Simulation summary

otherwise clean Si(001)-(2×1) surface, band of the Si-Cl stretch of Cl bonded to Si (mixed with the motion of the slab's own bonds; one mode per cell) at the reacting site before the step Cl* + H* → HCl(g) (at the two atoms of one dimer (Si-Cl and Si-H)), cell area 2.4 nm²
functional: rev-vdW-DF2
remark: not checked against measurements
absolute IR intensity A per cell (E-field perpendicular to the surface): 21 km/mol

β-Si3N4(0001) surface terminated with 6.0 NH2 and 6.0 NH per nm², band of the antisymmetric N-H stretch of weakly hydrogen-bonded NH2 bonded to Si (one mode per cell) at the reacting site before the step N-H* + SiH2I2 → N-SiH2I* + HI, cell area 1.5 nm²
functional: rev-vdW-DF2
remark: not checked against measurements
absolute IR intensity A per cell (E-field perpendicular to the surface): 3.7 km/mol

amorphous SiO2 with 4.1 OH per nm², band of the rock of CH3 bonded to N (the 2nd highest in wavenumber of 3 such; 3 modes per cell) at the reacting site before the step O-H* + O-Hf(C5H5)(NMe2)2* → (O)2Hf(C5H5)(NMe2)* + HNMe2 (earlier: HfCp(NMe2)3 binds at O-H and loses NMe2 as HNMe2), 1.5 nm² cell
functional: PBEsol
remark: not checked against measurements; one small patch, and a learned potential made the glass; rough, from few k-points
in-plane IR intensity per cell (x + y): 130 km/mol

hydroxylated α-Al2O3(0001), with 15.3 bridging OH per nm², band of the O-H stretch of weakly hydrogen-bonded OH bonded to two Al (2 modes per cell) at the reacting site after the step O-H* + SiCl4 → O-SiCl3* + HCl, 1.4 nm² cell
functional: r2SCAN+rVV10
remark: not checked against measurements; the product may have lower forms
absolute IR intensity A per cell (E-field perpendicular to the surface): 150 km/mol